First-principles data

| compound | space group | method | interband imaginary permittivity ε″ at 3 eV | interband imaginary permittivity ε″ at 5 eV |
|---|---|---|---|---|
| Ta<sub>6</sub>MnGa<sub>2</sub> | P-62m, no. 189 | r2SCAN meta-GGA | 16 | 13 |